DFT results

compound, space group, case, functional, result
ordered TiTa0.5Nb1.5, "Cmmm, No. 65", -, PBEsol, lowest optical phonon at the zone centre (negative if imaginary) 76.71 cm⁻¹
YZrB4, "P6/mmm, No. 191", -, HSE06, density of states within about 0.2 eV of the Fermi level 0.186 states/eV per atom
Ta2Co, "I4/mcm, No. 140", -, r2SCAN, density of states within about 0.2 eV of the Fermi level 0.836 states/eV per atom
Be2Cd3SSe4, "Imm2, No. 44", -, PBEsol, hole mass (harmonic mean over directions) 0.706 m_e; shear modulus (Hill average) 24.96 GPa; Young's modulus (Hill average) 65.81 GPa; Poisson's ratio (Hill average) 0.318; longitudinal speed of sound in a polycrystal 4.236 km/s
KNaLiVTe4, I-4, -, MVS, hole mass (harmonic mean over directions) 1.196 m_e
CoNi3Si8, "Pm-3m, No. 221", -, LDA, volume 12.6 Å³/atom
ordered In0.5Ga0.5S, "R3m, No. 160", "ε_[0001] = +0.5%, uniaxial", HSE06+D3(BJ), calculated band gap 1.98 eV
LuAl2Ga2N5, "R3m, No. 160", -, r2SCAN, electron effective mass 0.25 m_e